{"formula": "amorphous In-Ga-Zn oxide (In:Ga:Zn = 5:1:3)", "case": "In atom (bonded to 6 O; 2.60 Å from the defect) at an O vacancy holding two H (charge +2; as one H on metal and a hydroxyl; the missing O was bonded to 2 In and 2 Zn; nearest metals In at 1.9 Å, Zn at 2.1 Å, Zn at 2.2 Å, In at 2.6 Å and Zn at 3.7 Å)", "xc": "DFT (r2SCAN)", "remark": "such values missed their lab check, which had only other elements; a learned potential made the glass; the sign means little, as η is near 1", "¹¹⁵In quadrupolar coupling constant C_Q [MHz]": 113, "quadrupole asymmetry parameter η": 0.99}
{"formula": "In-Ga-Zn oxide (amorphous, 1:1:4 metal atomic ratio)", "case": "In atom (bonded to 5 O at 2.08 to 2.27 Å), defect-free, quenched sample 6", "xc": "r²SCAN with semicore states", "remark": "such values missed their lab check, which had only other elements; a learned potential made the glass", "¹¹⁵In quadrupolar coupling constant C_Q [MHz]": -195}
{"formula": "amorphous ternary oxide containing indium and zinc in a mole ratio of 1 to 1", "case": "In atom (bonded to 5 O; 2.47 Å from the defect) at an O vacancy holding two H (charge +2; as one H on metal and a hydroxyl; the missing O was bonded to 2 In and 2 Zn; nearest metals Zn at 1.9 Å, In at 2.1 Å, Zn at 2.6 Å, In at 3.0 Å and In at 3.6 Å)", "xc": "LAK on r²SCAN geometries", "remark": "such values missed their lab check, which had only other elements; a learned potential made the glass", "¹¹⁵In quadrupolar coupling constant C_Q [MHz]": -145}
{"formula": "amorphous ternary oxide containing indium and gallium in a mole ratio of 3 to 1", "case": "In atom (bonded to 6 O and 1 H; to 6 O without the defect; 2.07 Å from the defect) at an O vacancy holding two H (charge +2; as one H on metal and a hydroxyl; the missing O was bonded to 3 In and 1 Ga; nearest metals In at 2.1 Å, Ga at 2.2 Å, In at 2.2 Å, In at 2.5 Å and In at 3.4 Å)", "xc": "LAK on r²SCAN geometries", "remark": "such values missed their lab check, which had only other elements; a learned potential made the glass", "¹¹⁵In quadrupolar coupling constant C_Q [MHz]": -60}